Simulation summary

* an O vacancy near the interface of SiO2 on Si(110), 0.1 Å into the Si from interface 1, total charge 0, reaction: Si-Si + H2 → Si-H + H-Si: r2SCAN+rVV10 + transition-state theory with a kT/h prefactor (remark: one path at one site in one model; not checked against measurements) log10 of the zero-point-corrected forward rate per second (at 125 °C) -15.3, log10 of the zero-point-corrected forward rate per second (at 400 °C) -3.6, log10 of the zero-point-corrected reverse rate per second (at 125 °C) -16.4, log10 of the zero-point-corrected reverse rate per second (at 400 °C) -4.2
* ZrSi2 (Cmcm), Cr-on-Si substitution, lowest-energy inequivalent site, rich limits bounded by the elemental phases or spontaneous vacancy formation, competing compounds not considered: DFT (r2SCAN) (remark: not checked against measurements) solution energy (Zr-rich, Cr from bulk Cr) 0.37 eV, solution energy (Si-rich, Cr from bulk Cr) 1.16 eV
* rutile TiO2 (P42/mnm), Os-on-Ti substitution, charge +2, spin 1, about C2h symmetry, nucleus: O with 1 Os at 1.95 Å and 2 Ti at 2.00 to 2.01 Å, 1.95 Å from the atom with the most spin, mean of 2 alike: PBEsol on HSE06 geometries isotropic ¹⁷O hyperfine coupling a -0.81 MHz, axial ¹⁷O hyperfine coupling b (A∥ = a + 2b) 5.35 MHz, quadrupole coupling eQVzz/h of ¹⁷O -3.24 MHz, net spin on the atom (in its Voronoi cell) 0.142 electrons
* V_O with added H near the a-La2O3/a-SiO2 interface, 6.0 Å into the a-SiO2 from interface 1: hybrid DFT (HSE06) (remark: one site in one model) net spin moment (charge state +1) 0.00 μB, length of the H atom's shortest bond, to Si (charge state +1) 1.464 Å, intrinsic atomic orbital (IAO) charge of the H atom (charge state +1) -0.15 e
* SiF3-Si(GeH3)3/H2O etch reaction (SiGe cluster model, Si-Si bond breaking, aqueous), model with 3 extra explicit waters, reacting associatively in pure water: PBE0-D3(BJ)/SMD//B3LYP-D4 (remark: this method missed its lab check; in ωB97M-V/SMD it lies below a neighboring minimum, so is no barrier from that side) Gibbs energy of the third transition state relative to the separated reactants (2 H transfers, 25 °C) 58.9 kJ/mol
* (101) surface of α-cristobalite SiO2 with 4.9 Q³ silanols/nm², band of the symmetric N-C stretch of CH3 bonded to N (the lower in wavenumber of 2 such; one mode per cell) at the reacting site after the step Al-O-H* + Hf(NMe2)4 → Al-O-Hf(NMe2)3* + HNMe2 (earlier: AlMe3 monomer binds at O-H and loses Me as CH4, then H2O replaces the grafted group's Me with OH, releasing CH4 (twice)), 1.6 nm² surface cell: r2SCAN+rVV10 (remark: such values missed their lab check in r2SCAN+rVV10; the product may have lower forms) harmonic wavenumber 928 cm-1
* Ta2Si (I4/mcm), suspended (101)-oriented film, 1.17 nm in thickness,, 18 atomic planes, Ta termination top and bottom, bulk-truncated d12(Ta–Si) = 0.34 Å, 300 K, I ∥ [010]: PBEsol on rescaled r2SCAN geometries (remark: not checked against measurements) ballistic conductance per width 4.81 G₀/nm, ballistic conductance per cross-sectional area 0.319 ×10¹⁵ S/m², ratio to the bulk's ballistic conductance per area 0.807, ratio to the bulk's conductivity (at the same constant relaxation time) 0.394
* La2Si2O7 with an amorphous structure, reaction Si-O + HF → Si-F + H-O of one molecule with one Si-O bond, transition structure for scission of a representative 1.66 Å bond in a 118° Si–O–Si bridge, target Si bound to 4 O, departing O to 2 Si: r2SCAN+rVV10 (remark: a learned potential made the glass; other bonds change too; the highest of 2 saddles; the attacked bond doesn't fully break) Bader charge of the attacked Si 3.21 e, Bader charge of the leaving O -1.57 e, Bader charge of the molecule's F -0.84 e, Bader charge of the transferred H 0.69 e
* amorphous gallium zinc oxide with an atomic Ga:Zn ratio of 2:1, Ga atom (bonded to 4 O at 1.79 to 1.87 Å) (the higher in coupling of 2 such), quenched structure 4, no defects: LAK on r2SCAN geometries (remark: such values missed their lab check; a learned potential made the glass) quadrupole coupling C_Q of ⁷¹Ga 21.6 MHz
* clean β-Ga2O3(010) surface, I atom (bonded to Ga of the surface) of reacted SiH2I2 (split into SiH2 (on O) and 2 × I (on Ga)), coverage 0.73 × 10¹⁴ cm⁻²: PBEsol ΔSCF on r2SCAN+rVV10 geometries (remark: its lab check passed, but had no case like this; the surface is metastable, as it has a lower form; other products may be lower) core-level I 3d5/2 binding energy (from the vacuum level of the adsorbate-free surface, calibrated to one measured line) 625.14 eV
* hexagonal La2O3 (P-3m1), complex of an Al-on-La substitution and a Zr-on-La substitution, charge 0, spin 1/2, about Cs symmetry, nucleus: La with 7 O at 2.37 to 2.78 Å, 6.43 Å from the atom with the most spin, mean of 2 alike: DD-PBE0 on HSE06 geometries (remark: this charge is never the stable one) net spin on the atom (in its Voronoi cell) 0.001 electrons
* amorphous InGaZnO_x (In/Ga/Zn molar ratio 1/1/4), Zn atom (bonded to 4 O; 3.81 Å from the defect) at an O vacancy holding two H (charge +2; as one H on metal and a hydroxyl; the missing O was bonded to 1 In, 1 Ga and 2 Zn; nearest metals Ga at 1.9 Å, Zn at 2.0 Å, In at 2.6 Å, Ga at 3.3 Å and Zn at 3.5 Å): DFT (r2SCAN) (remark: such values missed their lab check; a learned potential made the glass; the structure isn't a minimum in HSE06) quadrupole coupling C_Q of ⁶⁷Zn -24.7 MHz, field-gradient asymmetry η 0.61
* hydroxylated m-HfO2(-111) slab with 2.3 singly coordinated and 2.3 bridge-bonded OH groups per nm² of surface, surface O atom (bonded to 3 Hf, and to Si of the adsorbate; 1.4 Å below the adsorbate-free surface's top heavy atom) beside the adsorbed product of the step O-H* + SiH3(NSi2H6) → O-SiH3* + disilazane, coverage 0.76 × 10¹⁴ cm⁻²: PBEsol ΔSCF on r2SCAN+rVV10 geometries (remark: its lab check passed, but had no case like this; the product may have lower forms) core-level O 1s binding energy (from the vacuum level of the adsorbate-free surface, calibrated to one measured line) 535.90 eV, core-level O 1s binding-energy shift (relative to the substrate's own line) 0.56 eV
* aqueous conversion of [AgBr(H2O)2] (distorted T-shaped, singlet) to [AgBr(H2O)] (linear, singlet), balanced with H2O(l): PBE0-D3(BJ)/SMD//B3LYP-D4 with no outer waters (remark: not checked against measurements) standard Gibbs energy change at 25 °C -5.7 kJ/mol
* clean Si(001)-2×1, strained by +3.0% in its plane, neutral C atom on Si's site, cell area 2.51 nm²: r2SCAN+rVV10 (remark: a bare dimer is flat rather than buckled in some state; its k-points omit Γ, so the gap may be too wide; on this stretched face a flat dimer may be lower) highest occupied level of the slab (with C in the top atomic layer, relative to vacuum) -5.09 eV, lowest unoccupied level of the slab (with C in the top atomic layer, relative to vacuum) -4.83 eV, highest occupied level of the slab (with C in the second atomic layer, relative to vacuum) -5.10 eV, lowest unoccupied level of the slab (with C in the second atomic layer, relative to vacuum) -4.83 eV
* monoclinic ZrO2 (P21/c), complex of a Cl-on-O substitution and a Sr-on-Zr substitution, defect charge -1, O site with CN = 3, host d(O–Zr) = 2.05–2.16 Å: DFT (r2SCAN) (remark: such values missed their lab check, which had only other elements) initial-state Zr 3d binding-energy shift from the perfect crystal (one atom 2.8 Å from the defect's centre) -0.18 eV, initial-state Zr 3d binding-energy shift from the perfect crystal (one atom 2.9 Å from the defect's centre) -0.07 eV, initial-state Zr 3d binding-energy shift from the perfect crystal (one atom 4.1 Å from the defect's centre) -0.38 eV, initial-state Zr 3d binding-energy shift from the perfect crystal (one atom 4.2 Å from the defect's centre) -0.10 eV
* bare Ta(110) substrate, ordered monolayer of the thiol C6HF5S (R-SH → RS* + ½ H2, R = pentafluorophenyl): optB88-vdW on rev-vdW-DF2 geometries (remark: this kind of calculation missed its lab check; at one density or more, a packing with broken molecules is lower, so the layer may not last; at one density or more, a ring has leant over, and binds through its carbons) packing density with the lowest energy per molecule (out of 3.26, 3.72 and 4.35) 3.26 molecules/nm²
* reaction Ru(Me-amd)2(CO)2* → Ru(Me-amd)(CO)2* + Me-amd* on Ru(10-15) precovered with 5.9 O per nm², 1.69 nm² cell, Me-amd: N,N'-dimethylacetamidinate: RPBE//rev-vdW-DF2 (remark: the layer rearranges into a higher form than its reference, and a lower one may exist; the search may have missed a lower arrangement of the layer; it binds differently on the clean surface) energy of the transition state less that on the clean surface, both relative to the gas 2.26 eV
* the reaction CHCHCHC* → C2H2* + CHC* on Si/Ti-terminated C54-TiSi2(131) (axes a < b < c): rev-vdW-DF2 (remark: not checked against measurements) reaction energy (each species adsorbed separately) 0.53 eV
* a regular Si-Si bond with added O near the interface of SiO2 on Si0.5Ge0.5(001) strained to Si, 1.6 Å into the Si0.5Ge0.5 from interface 1: hybrid DFT (HSE06) (remark: one site in one model; not checked against measurements) passivation reaction energy (negative if exothermic) exchanging atoms with O2 molecules (Fermi level at mid-gap of Si0.5Ge0.5) -4.34 eV, passivation reaction energy (negative if exothermic) from H2O, releasing H2 (Fermi level at mid-gap of Si0.5Ge0.5) -1.72 eV
* NH2/NH-terminated β-Si3N4(0001) (6.0 NH2 nm⁻², 6.0 NH nm⁻²), band of the antisymmetric deformation of CH3 bonded to N (8 modes per cell) at the reacting site before the step N-Hf(NH2)(NMe2)2* + NH3 → N-Hf(NH2)2(NMe2)* + HNMe2 (earlier: Hf(NMe2)4 binds at N-H and loses NMe2 as HNMe2, then NH3 replaces the grafted group's NMe2 with NH2, releasing HNMe2), 1.5 nm² surface cell: r2SCAN+rVV10 (remark: such values missed their lab check in r2SCAN+rVV10) harmonic wavenumber (intensity-weighted mean) 1472 cm-1, harmonic wavenumber with D in place of H 1061 cm-1
* CHCHCHCC adsorbed on Al-terminated Ni2Al3(10-11): rev-vdW-DF2 net Bader charge on the adsorbate -3.72 e, work function change on adsorption (one adsorbate per 1.21 nm²) 0.06 eV, highest harmonic wavenumber of the adsorbate 2998 cm-1
* Si0.5Ge0.5(100)(2×1) with two F per dimer (one on each atom), etch step (*Ge)(*Si)GeF2 + HF(g) → (*Si)GeF3 + *GeH (HF breaking the Ge-Ge back bond; once the site has reacted with 1 F2), at the Ge initially bonded to F at 1.72 and 1.78 Å, Si at 2.40 Å and Ge at 2.43 Å, breaking its 2.43 Å bond, 1.22 nm² cell: r2SCAN+rVV10 (remark: its k-points omit Γ, so the gap may be too wide; one random arrangement of the alloy) highest occupied level of the slab (before the step, relative to vacuum) -7.05 eV, lowest unoccupied level of the slab (before the step, relative to vacuum) -5.56 eV
* Al8Mo3 (C2/m), complex of N at an interstitial site and a Mo vacancy, Mo(2a) vacancy, monoclinic angle β = 101°: DFT (r2SCAN) (remark: not checked against measurements) formation energy relative to that of N's most stable site (extreme Al-rich limit, where a native defect costs no energy) 0.23 eV, formation energy relative to that of N's most stable site (extreme Mo-rich limit, where a native defect costs no energy) 2.70 eV, formation energy relative to that of N's most stable site (chemical potentials midway between their two extremes) 1.32 eV